Simulation summary

## polar o-HfO2 with 6.25% of the cations replaced by Y and 1.56% of the O sites left vacant as compensation, (001) layer strained biaxially by -1%, random alloy modelled by a single Hf30Y2O63 SQS, no domain walls, long axis as 1 and polarization direction as 3, fluorite taken as the nonpolar reference
DFT-LDA results
remark: not checked against measurements
piezoelectric strain coefficient d33,f of a clamped thin film, normal to the film plane: -2.87 pm/V

## gas-phase ligand-exchange reaction MoOCl3 + Si2H6 → MoH(O)Cl2 + SiH3SiH2Cl
PW6B95-D3(BJ)//ωB97X-D3(BJ) results
remark: not checked against measurements
enthalpy of reaction at 298 K: 5.9 kJ mol⁻¹

## gas-phase reaction Sn(OtBu)2 → Sn(OH)(OtBu) + Me2C=CH2
PBE0-D3(BJ) results
size of the imaginary frequency along the reaction coordinate at the transition state: 1643 cm-1
internuclear distance of the partially broken C-H bond in the activated complex: 1.303 Å
internuclear distance of the partially broken O-C bond in the activated complex: 2.087 Å
internuclear distance of the partially formed O-H bond in the activated complex: 1.335 Å

## V_Se+V_Se pair on adjacent sites of one surface sublayer in unsupported monolayer 1T-HfSe2
r2SCAN+rVV10 + spin-orbit coupling results
remark: a shallow level, mostly set by the cell's size; depends on the cell's size; an unsure charge correction; such values missed their lab check
charge-state transition level (+2/+1) referenced to the VBM: 0.31 eV
charge-state transition level (+2/+1) under the CBM: 0.47 eV
ε(+2/+1) vs. vacuum: -5.41 eV

## gaseous V(OMe)4⁺, cation of: tetramethoxovanadium
ωB97M-V//ωB97X-D3(BJ) results
multiplicity of the most stable spin state: 1

## the reaction SiCl3I* → SiCl3* + I* on Ru/Si-terminated CsCl-type RuSi(110)
RPBE//rev-vdW-DF2 results
remark: not checked against measurements
ΔE of reaction with adsorbates at infinite separation: -1.41 eV

## interstitial O in a non-crystalline In-Ga-Zn mixed oxide (In:Ga:Zn = 2:3:1 by moles of metal), at a site where it rests at charge 0 as a peroxide ion, with O bonded to Ga at 1.94 Å, In at 2.25 Å, Ga at 2.29 Å, and O bonded to In at 2.21 Å, In at 2.35 Å
HSE06 (relaxed in HSE06) results
remark: a learned potential made the glass; not checked against measurements, and a related check on crystals missed; one site in one model; a lower form of another sort isn't counted
charge-state transition level (−1/−2) under the CBM: 1.64 eV
charge-state transition level (−1/−2) referenced to the VBM: 0.94 eV

## monoclinic ZrO2 [P21/c], C on O's site, charge -1, spin 1/2, on the O site with 4 Zr at a mean 2.21 Å, about C1 symmetry, nucleus: O with 4 Zr at 2.14 to 2.28 Å, 2.68 Å from the atom with the most spin
r2SCAN on HSE06 geometries results
remark: this charge is never the stable one
¹⁷O quadrupolar coupling constant CQ: -0.79 MHz
∫(ρ↑ − ρ↓) dV over the atom's Voronoi cell: 0.025 electrons

## SiH4 on bare beta-Ga2O3(010), coverage 0.73 per nm², reacted: split into SiH3 (on O) and H (on Ga), 1 Si-H bond opened
RPBE-D3//r2SCAN+rVV10 results
remark: not checked against measurements; the surface is metastable, as it has a lower form; other products may be lower
reactive adsorption energy E_ads vs. gas-phase adsorbate (more negative = stronger binding): -1.92 eV

## quartz (silicon dioxide) [P3221], Re replacing Si
HSE06 hybrid DFT results
remark: spin-orbit coupling matters here, and is left out; less sure for a partly filled d or f shell; a charge may not be stable; the host's gap may be too narrow
charge-state transition level (−2/−3) referenced to the VBM: 7.69 eV
charge-state transition level (−2/−3) under the CBM: 0.13 eV

## CuAl2 [I4/mcm], In on Al's site
RPBE + defect scattering theory results
remark: not checked against measurements
direction-averaged residual resistivity per atomic percent in the dilute limit: 0.488 μΩ cm per at.%

## bare Ru(0001), Mo atom (bonded to 4 N, and to 3 Ru of the surface) of intact adsorbed Mo(NMe2)4, coverage 0.99 per nm²
r2SCAN ΔSCF on r2SCAN+rVV10 geometries results
remark: its lab check passed, but had no case like this; its calibration, in a metal, may not carry over; less sure for a transition metal in a compound
Mo 3d5/2 binding energy (referenced to the Fermi level, calibrated to one measured line): 228.82 eV

## O–Si pair (neutral atoms, isolated), ΔE = E_pair − ΣE_atom, lowest electronic state identified
scalar-relativistic r2SCAN results
remark: not checked against measurements
pair interaction energy at an interatomic distance of 0.1 Å: 8485.2 eV
pair interaction energy at an interatomic distance of 0.125 Å: 5959.7 eV
pair interaction energy at an interatomic distance of 0.15 Å: 4408.5 eV
pair interaction energy at an interatomic distance of 0.2 Å: 2663.9 eV
pair interaction energy at an interatomic distance of 0.25 Å: 1720.4 eV
pair interaction energy at an interatomic distance of 0.3 Å: 1147.6 eV

## gaseous Rh(CO)(PMe3)⁺, singlet, cation of: carbonyl(trimethylphosphine)rhodium
ωB97M-V//ωB97X-D3(BJ) results
ΔE_elec(triplet − singlet): 0.45 eV

## N_O in a-InGaZnO4 (cooling rate 3 K/ps), O site, first coordination shell in the undefected structure: 3 In at 2.06, 2.09, 2.10 Å
DD-PBE0 results
remark: a learned potential made the glass; not checked against measurements, and a related check on crystals missed; a single hole may be bound too weakly; one site in one model
charge-state transition level (+1/0) under the CBM: 1.63 eV
charge-state transition level (0/−1) under the CBM: 0.77 eV
charge-state transition level (+1/0) referenced to the VBM: 1.95 eV
charge-state transition level (0/−1) referenced to the VBM: 2.81 eV

## combined attack of HF and H3O⁺ on Si(OH)F2-OH with Si–O bond breaking in aqueous medium, associative mechanism, 3 additional explicit waters, preformed etchant complex at 1 mol/L
DLPNO-CCSD(T)/CBS//B3LYP-D4 plus ωB97M-V/SMD solvation results
remark: this method missed its lab check; the change with temperature is unreliable
decadic logarithm of the Eyring–Polanyi rate per bond in s⁻¹ at 80 °C with the pre-formed etchant complex at 1 mol dm⁻³: 3.7